First-principles data

Crystal; Space group; System; Method; Remark; Substitutional energy [eV]
AgAl6; C2/m; Cu substituting for Ag, 1 in 4; LDA; doubtful: it includes the strain energy of another functional's geometry; -0.1
YRu2Si2; #139; point defect Ce_Y, on 1 of 5 sublattice sites; PBEsol; -; 0.3
PNbS4; I-4; Mo substituting for Nb, 1 in 8; r2SCAN+D3(BJ)-ATM; -; 1.1
ordered NiGe0.25Si0.75; #146; point defect Al_Ge, on 1 of 4 sublattice sites; PBE; doubtful: it includes the strain energy of another functional's geometry; -1.4
GeSSe; -; I substituting for S in a sheet, 1 in 12; PBE; doubtful: it includes the strain energy of another functional's geometry; -0.6
CdAl2S4 (cadmium aluminum sulfide); #141; point defect Bi_Cd, on 1 of 4 sublattice sites; PET-OMat-S (machine-learned potential); -; 2.3
CdHg5Te6; P1; Al substituting for Hg (site 2 of 5), 1 in 10; PET-OMat-S (machine-learned potential); -; -0.4
Si2CGe; #156; point defect Ga_Si (3-fold site), on 1 of 18 sublattice sites; LDA; doubtful: it includes the strain energy of another functional's geometry; -1.1
ScZnInO4; #160; point defect Ga_Zn, on 1 of 4 sublattice sites; PBEsol; -; -0.2
Ga5AlP3As3; #6; point defect Si_As (site 2 of 3), on 1 of 6 sublattice sites; PBEsol; -; 1.6
TiTa3C3; #160; point defect Sc_Ta (site 1 of 3), on 1 of 12 sublattice sites; r2SCAN; -; -0.4
ordered WGe0.25Si1.75; #38; point defect Zn_Si (site 1 of 5), on 1 of 21 sublattice sites; r2SCAN; -; 0.8